optPBE-vdW run on Ti₆CoCu₅(010) surface (Cmm2), d_slab = 6.5 Å (remark: doubtful: it includes the strain energy of another functional's geometry) finished: surface formation energy = 1.76 J m⁻²